| Formula | Space group | Case | Theory | net spin magnetic moment per cell [μ_B] | Maximum local spin moment [μ_B] |
|---|---|---|---|---|---|
| 3R-MoS2 | R3m | Rh_{Mo}, 5% Rh | r2SCAN+D3(BJ) | 3 | 0.598 |